Computed values

[PBEsol+DMFT] Nb2C3 (Cmcm, #63), on the lattice of Nb2B3: largest long-lived d-shell local moment in the paramagnetic state = 0.069 μB, max. instantaneous d moment = 1.653 μB, quasiparticle mass renormalisation = 1.051
[PBEsol+DMFT] V3W2C2N3 (R3m, #160): largest long-lived d-shell local moment in the paramagnetic state = 0.800 μB, max. instantaneous d moment = 1.944 μB, quasiparticle mass renormalisation = 1.435
[PBEsol+DMFT] CrPt4 (P-1, #2), -3.6% biaxial strain in the (100) plane: largest long-lived d-shell local moment in the paramagnetic state = 2.350 μB, max. instantaneous d moment = 2.985 μB
[PBEsol+DMFT] Ir2CoPdSi2 (P3m1, #156), -3% biaxial strain in the (0001) plane: largest long-lived d-shell local moment in the paramagnetic state = 1.340 μB, max. instantaneous d moment = 1.731 μB, quasiparticle mass renormalisation = 2.790
[PBEsol+DMFT] Ru3Co2Rh3 (Pmm2): largest long-lived d-shell local moment in the paramagnetic state = 0.659 μB, max. instantaneous d moment = 1.640 μB, quasiparticle mass renormalisation = 1.553
[PBEsol+DMFT] VNi2Si3 (I-42d, #122): largest long-lived d-shell local moment in the paramagnetic state = 0.756 μB, max. instantaneous d moment = 2.038 μB, quasiparticle mass renormalisation = 1.500
[PBEsol+DMFT] LiZrPd2 (P6_3/mmc, #194): largest long-lived d-shell local moment in the paramagnetic state = 0.000 μB, max. instantaneous d moment = 0.710 μB, quasiparticle mass renormalisation = 1.004
[PBEsol+DMFT] Mn4AgAl5 (P4/mmm, #123): largest long-lived d-shell local moment in the paramagnetic state = 2.258 μB, max. instantaneous d moment = 2.756 μB
[PBEsol+DMFT] Zr4CoSi4 (C2/m, #12): largest long-lived d-shell local moment in the paramagnetic state = 0.117 μB, max. instantaneous d moment = 1.406 μB, quasiparticle mass renormalisation = 1.116
[PBEsol+DMFT] Mg4Ta2Pd3Ir3 (P4/mmm): largest long-lived d-shell local moment in the paramagnetic state = 0.015 μB, max. instantaneous d moment = 0.688 μB, quasiparticle mass renormalisation = 1.002
[PBEsol+DMFT] Mo2VReS8 (Imm2, #44): largest long-lived d-shell local moment in the paramagnetic state = 0.052 μB, max. instantaneous d moment = 1.781 μB
[PBEsol+DMFT] Hf3Fe (Pm-3n, #223) (remark: not the ground state): largest long-lived d-shell local moment in the paramagnetic state = 1.045 μB, max. instantaneous d moment = 2.150 μB, quasiparticle mass renormalisation = 1.411
[PBEsol+DMFT] Hf2Mn3Fe (R-3m, #166), +2.25% biaxial strain in the (10-10) plane: largest long-lived d-shell local moment in the paramagnetic state = 0.909 μB, max. instantaneous d moment = 2.224 μB, quasiparticle mass renormalisation = 1.899
[PBEsol+DMFT] Ag2MnCl4 (I-4, #82): largest long-lived d-shell local moment in the paramagnetic state = 4.861 μB, max. instantaneous d moment = 4.875 μB
[PBEsol+DMFT] B20 chromium monogermanide: largest long-lived d-shell local moment in the paramagnetic state = 0.907 μB, max. instantaneous d moment = 2.196 μB, quasiparticle mass renormalisation = 1.967
[PBEsol+DMFT] Rb2CoF4 (I4/mmm, #139), +1% uniaxial strain along [110]: largest long-lived d-shell local moment in the paramagnetic state = 2.931 μB, max. instantaneous d moment = 2.943 μB